LAK predicts that ordered Sn0.25Ge0.25Si0.5O2 in Immm (under uniaxial strain of +1% in the [100] direction) has an electron effective mass of 0.32 m_e.

rSCAN gives ordered Ge0.5Si0.5O2 in C2 (under uniaxial strain of -1.5% in the [001] direction) an electron effective mass of 0.60 m_e.

r²SCAN predicts that LiAuCl2 in R-3m has an electron effective mass of 0.38 m_e.

r2SCAN+rVV10 gives ordered W0.25Mo0.75O3 in Pm ((001) plane strained biaxially by +1.5%) an electron effective mass of 1.17 m_e.

PBEsol gives SnRbCsF6 in P3m1 (+2% biaxial strain parallel to (10-10), zero out-of-plane strain) an electron effective mass of 0.66 m_e.

PBEsol predicts that LiPF6 in R-3 (+3% biaxial strain parallel to (0001), zero out-of-plane strain) has an electron effective mass of 0.81 m_e.

PBE gives La3Ti2N3O4 in I-4m2 (-1.5% biaxial strain in the (001) plane) an electron effective mass of 0.44 m_e.

PBEsol gives ScGaO3 in R-3c an electron effective mass of 0.40 m_e.

PBEsol predicts that α-Cs3Sb2Cl9 in P321 (at 2 GPa) has an electron effective mass of 0.42 m_e.

PBEsol gives NaSi in C2/c (+2.4% biaxial strain parallel to (001), zero out-of-plane strain) an electron effective mass of 0.28 m_e.

PBEsol predicts that Pb2LiO6I in Fm-3m has an electron effective mass of 0.85 m_e.

PBEsol gives Sr3ZrTi2O9 in P4/mmm (+1% biaxial strain in the (110) plane) an electron effective mass of 0.62 m_e.

PBEsol gives Ga4Br7 in R-3m ((0001) plane strained biaxially by +1.5%) an electron effective mass of 0.50 m_e.

AM05 gives BAl2N3 in P63mc an electron effective mass of 0.50 m_e.

PBEsol predicts that Mg2H2SiO5 in Imm2 has an electron effective mass of 0.46 m_e.

PBE gives Rh2O3(III)-type In2O3 ((001) plane strained biaxially by -3%) an electron effective mass of 0.15 m_e. Measurements on unstrained In2O3 (Ia-3) find an electron mass of 0.3 m_e (density-of-states).